Calculated properties

## rhombohedral CrF12K4Pt (R-3m)
r²SCAN results
cell volume per atom: 15.3 Å3/atom

## monoclinic ordered AlP0.25As0.5Sb0.25 (Pm), -0.75% isotropic strain within the (010) plane
GFN1-xTB (tight binding) results
remark: without LO-TO splitting
ω_max(Γ): 431 cm⁻¹

## hexagonal Hg6MgV (P-6m2)
PET-OMat-S (machine-learned potential) results
remark: doubtful: it relaxed to a cell whose proportions differ from the given one's by over 8%
Voigt–Reuss–Hill shear modulus: 7.82 GPa
VRH Young's modulus: 22.08 GPa
elastic tensor component C11: 45.67 GPa
elastic tensor component C12: 35.40 GPa
elastic tensor component C13: 40.90 GPa
elastic tensor component C33: 67.40 GPa

## monoclinic AlCr2Er2 (C2/c)
GGA-PBE results
cell volume per atom: 21.1 Å3/atom

## orthorhombic Co3Fe2Ni3 (Pmmm)
EAM (force field) results
compression modulus: 161 GPa

## VN (P63/mmc)
GGA-PBEsol results
average DOS within approximately ±0.2 eV of the Fermi level: 0.385 states/eV per atom
average Fermi velocity: 2.833 10⁵ m/s

## TaW4 (Fmmm)
GGA-PBEsol results
cell volume per atom: 16.0 Å3/atom

## tetragonal FH2In (P4/mmm)
GGA-PBEsol results
E_f: -0.62 eV/atom